clean Co(0001), ordered monolayer of the thiol C6H5F9S (R-SH → RS* + ½ H2, R = 1H,1H,2H,2H-perfluorohexyl), 1-molecule cell, 2.72 molecules/nm²
functional: BEEF-vdW on rev-vdW-DF2 geometries
remark: not checked against measurements; uncertain by about 0.2 μB
adsorption-induced change in the spin magnetic moment of the ferromagnetic slab: -0.5 μB per molecule

bare Ni(111), ordered monolayer of the phosphonic acid C11H25O3P (R-PO(OH)2 → RPO3H* + ½ H2, R = undecyl), 4.81 molecules per nm², 1 per cell
functional: rev-vdW-DF2
remark: not checked against measurements; uncertain by about 0.2 μB
adsorption-induced change in the spin magnetic moment of the ferromagnetic slab: 0.2 μB per molecule